DFT results

r2SCAN+rVV10 gives the reaction [CH2O]* + HfCp2Me2 → Me* + [CH2O]Hf(C5H5)2Me* (HfCp2Me2 = bis(cyclopentadienyl)dimethylhafnium) at a full inhibitor layer of trimethoxy(propyl)silane (bound by Si(nPr)(OMe)3 → SiC5H13O2* + CH2O* + ½ H2; 2.0 per nm²) on bare W(110) (1.48 nm² cell) (remark: an unconfirmed saddle) a qB(reacting W, TS) from Bader charge analysis of 0.28 e, a qB(reacting O, TS) from Bader charge analysis of -1.13 e, a qB(reacting Hf, TS) from Bader charge analysis of 2.17 e and a qB(reacting C, TS) from Bader charge analysis of -0.51 e.